First-principles data

Within HSE06, the O(i)^0 defect in ordered Mg0.125Cd0.75Zn0.125Se (I-4m2, #119) (supercell size: 32 atoms) is found to have a computed largest energy gap near the Fermi level of 1.757 eV and a computed energy gap between occupied and unoccupied states of 1.757 eV.

Within LC-ωPBE, In5GaP3As3 (Pm, #6) is found to have a computed largest energy gap near the Fermi level of 5.600 eV and a computed energy gap between occupied and unoccupied states of 5.600 eV.

Within DD-PBE0, the Sn(Se) defect in wurtzite zinc selenide (on 1 of 18 sublattice sites) (remark: doubtful: the run may have ended in a false, metastable or unconverged electronic or spin state) is found to have a computed largest energy gap near the Fermi level of 0.609 eV, a computed energy gap between occupied and unoccupied states of 0.000 eV, a M_tot per cell of 0.500 μ_B and a highest spin moment of any atom of 0.138 μ_B. Experimentally, undoped ZnSe (wurtzite, P63mc) has a band gap of 2.8 eV (300 K, direct).

bridgmanite (magnesium metasilicate) was studied in GW (G₀W₀@r2SCAN), where its computed largest energy gap near the Fermi level equals 9.124 eV and its computed energy gap between occupied and unoccupied states equals 9.124 eV. In experiments on MgSiO3 (enstatite, Pbca), the band gap is 8.8 eV (300 K, normal-incidence specular reflectance).